Computed values

formula  symmetry  method  result
C10H16CaCuO10  P-1  r2SCAN+rVV10  calculated E_gap 1.85 eV
Mg4Pt2Ag3  C2/m  r²SCAN  DOS(EF) (with SOC) 0.32 per eV per atom
Na2BaCaBr6  R3  r2SCAN+rVV10 shifted to the HSE06 gap  zero-frequency electronic refractive index 1.73; ion-clamped dielectric constant 2.98; 589 nm refractive index 1.76; long-wavelength birefringence 0.010; birefringence at 589 nm 0.011; Abbe's number 34
Fe2PdBr8  C2/m  r2SCAN+U+rVV10  calculated E_gap 1.36 eV